interstitial H near the interface of SiO2 on the polar faces of 4H-SiC (model 3) (2.0 Å into the amorphous SiO2 from interface 2, the C face, (000-1), of 4H-SiC against SiO2, bonded to 1 C at charge +1, bonded to 1 C at charge -1) was studied in HISS (remark: one site in one model; a metastable level in HSE06; includes a wider rearrangement of the stack; its rebonding leaves an atom further out short of a bond; the H stays a proton, with its electrons on the stack's own atoms; its depth differs with its charge; the same calculation in HSE06 missed its lab check), where its transition level above valence band of 4H-SiC (+1/0) equals 1.83 eV and its transition level above valence band of 4H-SiC (0/-1) equals 0.76 eV.